Computed values

BaCdAu2Ga [I-4m2] by AM05 => formation energy -0.47 eV/atom
Li2TaNb5O16 [P1] by GGA-PBEsol => formation energy -2.71 eV/atom
TiPtSi [F-43m] by GGA-PBEsol => formation energy -0.99 eV/atom
ordered SnSe1.75S0.25 [R3m] by MACE-MPA-0 (machine-learned potential) => formation energy -0.37 eV/atom
SrAgGe3 [I4mm] by HSE (remark: doubtful: it includes the strain energy of another functional's geometry) => formation energy -0.25 eV/atom
Au2CdSiTe4 [I-42m] by PET-OMAD-S (machine-learned potential) => formation energy -0.04 eV/atom
CsNaCdO2 [C2/m] by N12 (remark: doubtful: it includes the strain energy of another functional's geometry) => formation energy -1.06 eV/atom
Ag6N2O6SeS [R3] by r²SCAN => formation energy -0.27 eV/atom